DFT results

With DD-PBE0 on HSE06 geometries, we obtain for a defect pair of a vacancy on the O sublattice and Zr-site Y (VO–YZr) in hafnium zirconate in Pc (polar orthorhombic phase, Hf and Zr in alternate (001) planes, charge 0, spin 1/2, on the O site with 1 Hf and 2 Zr at a mean 2.11 Å, about C1 symmetry, nucleus: Y with 7 O at 2.20 to 3.00 Å, part of the defect, 3.82 Å from the atom with the most spin) (remark: the isotropic part lacks core polarization) an isotropic part of the ⁸⁹Y hyperfine tensor of -71.1 MHz and a ⁸⁹Y uniaxial hyperfine constant (A∥ − a_iso)/2 of -6.14 MHz. Calculations on a defect pair of a N interstitial and Al-site Y (N_i–Y_Al) in aluminium nitride (charge 0, spin 1/2, about Cs symmetry, nucleus: Y with 6 N at 2.16 to 2.86 Å, part of the defect, 2.28 Å from the atom with the most spin) with hybrid DFT (HSE06) (remark: the isotropic part lacks core polarization) yield an isotropic part of the ⁸⁹Y hyperfine tensor of 8.97 MHz and a ⁸⁹Y uniaxial hyperfine constant (A∥ − a_iso)/2 of -6.55 MHz. Calculations on a defect pair of La-site Y and La-site Y (YLa–YLa) in hexagonal lanthanum(III) oxide in P-3m1 (charge -1, spin 1/2, about C1 symmetry, nucleus: Y with 7 O at 2.22 to 2.95 Å, part of the defect, 5.26 Å from the atom with the most spin) with PBEsol on HSE06 geometries (remark: the defect's images may have set the spin's place; the isotropic part lacks core polarization) yield an isotropic part of the ⁸⁹Y hyperfine tensor of 0.86 MHz and a ⁸⁹Y uniaxial hyperfine constant (A∥ − a_iso)/2 of -0.58 MHz. Calculations on a defect pair of Al-site Y and Al-site Ga (YAl–GaAl) in α-aluminium oxide in R-3c (charge +1, spin 1/2, about C1 symmetry, nucleus: Y with 8 O at 2.07 to 3.07 Å, part of the defect, 4.24 Å from the atom with the most spin) with hybrid DFT (HSE06) (remark: the isotropic part lacks core polarization) yield an isotropic part of the ⁸⁹Y hyperfine tensor of -5.39 MHz and a ⁸⁹Y uniaxial hyperfine constant (A∥ − a_iso)/2 of -1.99 MHz.